Compound, Case, Functional, Shortest Al-Rh distance from the antisite atom [Å], Shortest Al-Al distance from the antisite atom [Å], Bader charge of the Al antisite atom [e], Voronoi volume of the Al antisite atom [Å³]
Al substituting for Rh at the Σ3 (112)[1-10] symmetric tilt grain boundary in CsCl-type RhAl, "most stable site, one antisite atom per 0.87 nm²", r2SCAN, 2.47, 2.65, 1.18, 14.4